CoZn2MnSe4 (space group P-42m, no. 111), +0.75% uniaxial strain parallel to [001] | TM | magnetic moment: 1.00 μB/atom
Ni2GeO4 (space group Fd-3m), +2% biaxial strain in the (001) plane, other dimensions held | PBEsol0 | magnetic moment: 0.57 μB/atom
AlNi2AgO4 (space group I-42m, no. 121), (110) plane strained biaxially by -1.2% | PBEsol | magnetic moment: 0.50 μB/atom
RuMnP4 (space group P2/m, no. 10) | HSE06 | magnetic moment: 0.17 μB/atom
Ce3NaRb2S6 (space group C2/m, no. 12) | PBEsol+SOC | magnetic moment: 0.24 μB/atom
AlTiCeLaO6 (space group R3, no. 146) | LDA | magnetic moment: 0.20 μB/atom
FeIr3 (space group P63/mmc) | r2SCAN (remark: not the ground state) | magnetic moment: 0.83 μB/atom
InNi3 (space group P63/mmc, no. 194), (11-20) plane strained biaxially by +4.5% | PBEsol | magnetic moment: 0.13 μB/atom